crystal, space group, case, method, remark, result
zircon-type yttrium orthovanadate, -, "tantalum substitutional on yttrium, 1/6 substitution", MS-PBEl, -, net spin magnetisation per cell 1.999 μ_B; highest spin magnetic moment among all atomic sites 0.602 μ_B
tin sesquiselenide (Sn₂Se₃), "R3̄m, No. 166", "freestanding sheet, thickness of 3 layers", HISS, -, calculated VBM–CBM gap 0.0 eV
Sb₂OSSe, "C2/m, No. 12", -, r2SCAN+D3(BJ), -, lattice constant a 11.23 Å; unit-cell parameter b 4.069 Å; lattice constant c 10.27 Å
LaAuZn₂Ge (lanthanum gold zinc germanide), "I4mm, No. 107", -, HSE, -, mean density of states in a window of roughly ±0.4 eV centred on EF 0.316 states/eV per atom
BiRhBr₆ (bismuth rhodium bromide), "C2, No. 5", -, TM, -, conduction-band effective mass 1.56 m_0
IrPtGe₄ (iridium platinum germanide), "I4₁/amd, No. 141", "(110) surface plane, 8.4 Å thick layer", HSE, doubtful, mean density of states in a window of roughly ±0.2 eV centred on EF 0.346 states/eV per atom
CsBi₂Br₇ (cesium bismuth bromide), "P1̄, No. 2", "neutral native bromine interstitial, 40-site supercell", r2SCAN+rVV10, doubtful, calculated largest gap near EF 1.819 eV
TiWSi4, C2/m, -, LDA (VWN), -, mean density of states in a window of roughly ±0.4 eV centred on EF 0.442 states/eV per atom
Sr-Mg-Pt compound SrMg₂Pt, "R3m, No. 160", "(112̄0) surface plane, 13.8 Å thick layer", r²SCAN, -, WF 3.1 eV
Hf3Co2Ga4, P3, -, HSE, -, mean density of states in a window of roughly ±0.4 eV centred on EF 0.343 states/eV per atom
Zr₃TaC₂N₂, "R3̄m, No. 166", "(112̄0) surface plane, 8.0 Å thick layer", GGA-PBEsol, -, surface formation energy 3.2 J/m^2
Mg-Zr-Pt compound Mg₃ZrPt₂, "Pmc2₁, No. 26", "(110) surface plane, 7.4 Å thick layer", r2SCAN+SOC, -, mean density of states in a window of roughly ±0.2 eV centred on EF 0.552 states/eV per atom
LiRuBi₂O₆ (lithium ruthenium bismuth oxide), "P2₁/c, No. 14", "tin substitutional on bismuth, 1/8 substitution", PET-OMat-S (machine-learned potential), not the ground state, energy of substitution -0.5 eV
Zr8C3N2, C2/m, "neutral C vacancy (site 1 of 2), 26-atom cell, from the pure elements", MACE-MPA-0 (machine-learned potential), -, formation energy 2.0 eV
Co₅Te₆ (cobalt telluride), "R3̄, No. 148", "(101̄1) surface plane, 10.8 Å thick layer", GGA-PBEsol, -, surface formation energy 0.7 J/m^2
CsAuTeSe₂, "C2/c, No. 15", -, HSE, -, shortest interatomic distance d_min 2.418 Å